DFT results

compound  symmetry  theory  near-Fermi-level density of states (DOS, window half-width ≈ 0.4 eV) [states/eV per atom]
In2Al4N5P  P3m1  DFT (PBEsol)  0.045